Calculated properties

monoclinic Br2CaPbTe (P2/m, #10) by LDA (remark: doubtful: it includes the strain energy of another functional's geometry) → energy relative to the composition-weighted average of Pb2TeBr2 and Ca2TeBr2 in their R-3m forms -3.059 meV atom⁻¹